Computed values

Cr2ZrS4 (space group C2/m), (001) surface, 10.8 Å film by HSE06 → net magnetization 1.0 μB per atom
(100)-oriented Fe2GdB2 surface (space group #139), film thickness 3.6 Å by r2SCAN → net magnetization 2.5 μB per atom
Cs2UBr6 (space group Fm-3m) by MS-PBEl → net magnetization 0.2 μB per atom
TiVO4 (space group C2221), (110) surface, 13.8 Å film by HSE06 → net magnetization 0.2 μB per atom